DFT results

crystal & case & functional & remark & result \\
\hline
R3m-phase InGaZnO4 doped on the Ga site at Se/(Se + Ga) = 11.1 at.% (1.4×10²¹ Se atoms/cm³) & crystal with separate Ga and Zn layers, neutral dopants in a periodic supercell, undoped r2SCAN lattice parameters, Cs site symmetry, without SOC & LAK on r2SCAN geometries & not checked against measurements; another form is close in energy, and other methods may prefer it & magnetic moment per dopant 1 μB; magnetic moment on Se 0.44 μB; magnetic moment on Se's neighbors 0.27 μB \\
V-doped Si (Fd-3m, 7.7×10²⁰ cm⁻³, 1.56 at.% substitutional V) & without spin-orbit coupling, periodic arrangement of neutral dopant atoms, undoped bulk r2SCAN cell dimensions & LAK on r2SCAN geometries & not checked against measurements & magnetic moment per dopant 1.03 μB; magnetic moment on V 1.27 μB; magnetic moment on V's neighbors -0.15 μB \\
2H-MoSe2:P (P63/mmc, [P] = 3.2×10²⁰ cm⁻³, 1% of Se sites) & bulk layered structure, periodically repeated neutral impurities, r2SCAN+rVV10 lattice of the pure host, spin-orbit coupling not included & LAK on r2SCAN+rVV10 geometries & not checked against measurements & magnetic moment per dopant 0.20 μB; magnetic moment on P 0.02 μB; magnetic moment on P's neighbors 0.07 μB \\
2H-MoSe2 (P63/mmc) with I on 2.08% of the Se sites (6.7×10²⁰ cm⁻³) & bulk layered crystal, periodic array of neutral dopants, at the undoped r2SCAN+rVV10 lattice, no spin-orbit coupling & LAK on r2SCAN+rVV10 geometries & not checked against measurements; its carriers are neither clearly free nor bound & magnetic moment per dopant 0.79 μB; magnetic moment on I 0.02 μB; magnetic moment on I's neighbors 0.75 μB \\
monoclinic β polymorph of Ga2O3 (C2/m) with Ga-site Mn doping (site fraction 8.33%, dopant density 3.2×10²¹/cm³) & ordered array of neutral impurities, 6 nearest-neighbor O, pure host's r2SCAN lattice, local symmetry Cs, spin-orbit coupling neglected & r²SCAN & not checked against measurements; another form is close in energy, and other methods may prefer it & magnetic moment per dopant 4 μB; magnetic moment on Mn 3.70 μB; magnetic moment on Mn's neighbors 0.11 μB \\
cubic ZnS (F-43m) with Ga on 6.25% of the Zn sites (1.6×10²¹ cm⁻³) & periodic array of neutral dopants, at the undoped r2SCAN lattice, no spin-orbit coupling & LAK on r2SCAN geometries & not checked against measurements & magnetic moment per dopant 1 μB; magnetic moment on Ga 0.34 μB; magnetic moment on Ga's neighbors 0.37 μB \\
2H-MoSe2:Re (P63/mmc, [Re] = 6.7×10²⁰ cm⁻³, 4.17% of Mo sites) & bulk layered structure, periodically repeated neutral impurities, r2SCAN+rVV10 lattice of the pure host, spin-orbit coupling not included & LAK on r2SCAN+rVV10 geometries & not checked against measurements & magnetic moment per dopant 0.61 μB; magnetic moment on Re 0.32 μB; magnetic moment on Re's neighbors 0.01 μB \\
α-Ga2O3 (R-3c) doped with Nb on 1.56% of the Ga sites (6.5×10²⁰ cm⁻³) & without spin-orbit coupling, periodic arrangement of neutral dopant atoms, undoped bulk r2SCAN cell dimensions & LAK on r2SCAN geometries & not checked against measurements; dopant states pin the Fermi level, so the carrier count is an estimate & magnetic moment per dopant 1.93 μB; magnetic moment on Nb 1.48 μB; magnetic moment on Nb's neighbors 0.06 μB \\